When an O atom (bonded to 1 In and 3 Zn; 3.40 Å from the defect) at an O vacancy (charge 0; the missing O was bonded to 2 In and 1 Zn; nearest metals In at 1.6 Å, In at 1.9 Å, Zn at 3.4 Å, Zn at 3.4 Å and Zn at 3.5 Å) in low-density a-InGaZnO4 (ρ = 5.53 g/cm³) is calculated with r2SCAN (remark: not checked against measurements; a learned potential made the glass; with the core hole its sign may differ), the initial-state oxygen 1s core-electron binding energy minus its mean value in the film without defects is 0.30 eV and the O 1s binding energy shift in the initial-state approximation, relative to the same atom without the defect is 0.18 eV.
When an O atom (bonded to 3 Ga; 3.56 Å from the defect) at an O vacancy holding one H (charge +1; as H on metal; the missing O was bonded to 3 Ga; nearest metals Ga at 1.7 Å, Ga at 1.8 Å, Ga at 2.4 Å, Ga at 3.0 Å and Ga at 3.1 Å) in Ga2O3 in the amorphous phase is calculated with r2SCAN (remark: not checked against measurements; a learned potential made the glass; includes a lasting rearrangement of the glass; without the cell's charged background, about 0.2 eV higher per unit of positive charge; with the core hole its sign may differ), the initial-state oxygen 1s core-electron binding energy minus its mean value in the film without defects is 0.36 eV and the O 1s binding energy shift in the initial-state approximation, relative to the same atom without the defect is 0.13 eV.
When an O atom (bonded to 3 In and 1 Zn; 1.89 Å from the defect) at interstitial H (charge +1; as a hydroxyl; nearest metals Zn at 2.4 Å, In at 2.4 Å, In at 2.7 Å, In at 2.8 Å and In at 3.0 Å) in amorphous In-Ga-Zn-O (In:Ga:Zn = 4:2:3) is calculated with r2SCAN (remark: not checked against measurements; a learned potential made the glass; without the cell's charged background, about 0.2 eV higher per unit of positive charge; with the core hole its sign may differ), the initial-state oxygen 1s core-electron binding energy minus its mean value in the film without defects is 0.04 eV and the O 1s binding energy shift in the initial-state approximation, relative to the same atom without the defect is 0.24 eV.